amorphous S-Se-Ge-Si (33 at.% Se, 25 at.% Ge and 8 at.% Si, balance S)
functional: r2SCAN with HSE06's shift
remark: a learned potential made the glass
refractive index at 1550 nm: 2.198